| Formula | Symmetry | Theory | Result | experimental value |
|---|---|---|---|---|
| Na$_2$Li$_3$AuSb$_2$ | P6$_3$/mmc | r²SCAN | ρ$_{calc}$ 4.58 g/cm^3; signed distance to the hull of all other phases (positive above) 84 meV per atom; cohesion energy 2.49 eV/atom | - |
| TlZnVO4 | Cc | r²SCAN | ρ$_{calc}$ 5.47 g/cm^3; cohesion energy 4.80 eV/atom | - |
| Ca3BN3 | P4/mmm | r2SCAN+rVV10 | ρ$_{calc}$ 2.85 g/cm^3; cohesion energy 5.22 eV/atom | - |
| Cr3S4-type tricobalt tetraselenide | - | r²SCAN | ρ$_{calc}$ 6.93 g/cm^3; signed distance to the hull of all other phases (positive above) 36 meV per atom; cohesion energy 3.77 eV/atom; D(E$_F$) 0.10 per eV per atom | Co3Se4 (bornhardtite, Fd-3m): density = 6.166 g/cm³ (calculated from X-ray cell) |
| VNi$_2$Ru | P4/mmm | r²SCAN | ρ$_{calc}$ 9.50 g/cm^3; cohesion energy 5.28 eV/atom; D(E$_F$) 0.45 per eV per atom | - |
| Rb$_3$CuC$_4$ | R$\bar{3}$m | r²SCAN | ρ$_{calc}$ 2.85 g/cm^3; signed distance to the hull of all other phases (positive above) 254 meV per atom; cohesion energy 4.35 eV/atom | - |
| UGeAs | I4/mmm | r²SCAN | ρ$_{calc}$ 9.96 g/cm^3; cohesion energy 4.74 eV/atom; D(E$_F$) 0.482 per eV per atom | - |
| NiCr$_2$GeO$_6$ | R3 | r2SCAN+U | ρ$_{calc}$ 5.68 g/cm^3; signed distance to the hull of all other phases (positive above) 25 meV per atom | - |